Computed values

crystal & system & functional & remark & electron-impact ionisation rate coefficient for Maxwellian electrons at kT = 2 eV [m³/s] & electron-impact ionisation rate coefficient for Maxwellian electrons at kT = 3 eV [m³/s] & electron-impact ionisation rate coefficient for Maxwellian electrons at kT = 5 eV [m³/s] & electron-impact ionisation rate coefficient for Maxwellian electrons at kT = 10 eV [m³/s] \\
\hline
gaseous Pt(CO)3(SMe2) & name: tricarbonyl(dimethyl sulfide)platinum & binary-encounter-Bethe (BEB) theory on Hartree-Fock orbitals with an ωB97M-V threshold & not checked against measurements & 7.3e-16 & 4.8e-15 & 2.8e-14 & 1.4e-13 \\
gaseous BH2(NHtBu) & name: (tert-butylamino)borane & binary-encounter-Bethe (BEB) theory on G0W0 levels//ωB97X-D3(BJ) & not checked against measurements & 2.5e-16 & 2.5e-15 & 1.9e-14 & 1.1e-13 \\